First-principles data

formula; system; functional; remark; log10 of the net rate per site in s⁻¹, ignoring competing reactions (150 °C); log10 of the net rate per site in s⁻¹, ignoring competing reactions (250 °C); log10 of the net rate per site in s⁻¹, ignoring competing reactions (350 °C)
bare Mo(110); "reaction [C6H5N]H* + Mo(MeCp)(CO)2(NO) → [C6H5N]Mo(CO)2(NO)* + MeCpH (Mo(MeCp)(CO)2(NO) = dicarbonyl(methylcyclopentadienyl)(nitrosyl)molybdenum) at a full inhibitor layer of aniline (bound by aniline → C6H6N* + ½ H2; 2.6 per nm²), 1.54 nm² cell, gas at 10 Pa"; transition-state theory on optB88-vdW//r2SCAN+rVV10; "not checked against measurements; an upper limit; from a constrained structure, not a true saddle; the final products' energy is unknown; the true top may be higher; with estimated vibrations"; -25.2; -21.3; -18.5